Simulation summary

* bare RuAl(110) surface, surface Ru atom (bonded to 6 Al and 4 Ru, and to N of the adsorbate; 0.2 Å above the adsorbate-free surface's top heavy atom) beside intact adsorbed N2O, coverage 1.00 per nm²: PBEsol ΔSCF on r²SCAN+rVV10 geometries (remark: its lab check passed, but had no case like this; at best metastable, as a reacted form is lower) ruthenium 3d5/2 core-electron binding energy shift (ΔCEBE) from the same level in the substrate 0.72 eV